Compound; Case; Functional; Remark; Result
amorphous 5:1:3 indium-gallium-zinc oxide; O atom (bonded to 4 Zn at 1.92 to 2.03 Å), melt-quench model no. 4, without defects; r2SCAN meta-GGA; "such values missed their lab check; a learned potential made the glass"; "¹⁷O quadrupole coupling C_Q (eQV_zz/h) 1.66 MHz; EFG tensor asymmetry 0.40"
the aqueous cleavage of the Si-O bond of Si(OH)2-O in the ring Si(OH)2O(Si(OH)2O) (a cluster model of strained SiO2) by water (helped by H3PO4); 3 further explicit waters, etchant at 1 mol/L, associative path; LC-ωPBE-D3(BJ)/SMD//B3LYP-D4; "this method missed its lab check; in ωB97M-V/SMD it lies below a neighboring minimum, so is no barrier from that side"; "relative free energy of the second transition structure (H transfer) at 25 °C, with the sum of the isolated reactants set to zero 14.2 kJ mol⁻¹; ΔG(TS3, Si–O cleavage + H transfer) vs. separated reactants at 25 °C 11.5 kJ mol⁻¹"